Calculated properties

compound, space group, case, theory, result
SnCO4, I-4, -, GGA-PBE, lowest q = 0 optical phonon frequency ν_opt (minus sign if imaginary) 148.3 cm-1; average ε∞ 3.448; mean long-wavelength refractive index 1.857; birefringence Δn (ne − no) 0.012
ZrSSe, -, 2D sheet, GGA-PBEsol, lowest q = 0 optical phonon frequency ν_opt (minus sign if imaginary) 112.5 cm-1